According to rev-vdW-DF2, decomposition of adsorbed Ru(CO)4 to adsorbed Ru(CO)3 and adsorbed CO on Ru(0001) with 5.9 preadsorbed O atoms per nm² (1.02 nm² surface supercell) (remark: the layer rearranges into a higher form than its reference, and a lower one may exist) has a Ru-O separation at the saddle point for the dissociating bond of 2.97 Å, a TS imaginary mode frequency with a frozen slab (absolute value) of 47 cm-1, a net Bader charge of the adsorbate at the transition state of -0.54 e and a ZPE(TS) − ZPE(reactant state) of -0.03 eV.